We ran r2SCAN+rVV10 on hexagonal Eu₄I₆O (space group P6₃mc) and found that its μ_0M_s is 0.89 T.
We ran r2SCAN + SOC on monoclinic AcSe₄Tl₂Y (space group P2/m) and found that its VB spin splitting is 0.00 meV, its linear spin-splitting coefficient for holes is 0.00 eV Å, its spin-orbit-induced spin splitting in the conduction band is 0.00 meV and its conduction-band spin-splitting coefficient α is 0.00 eV Å.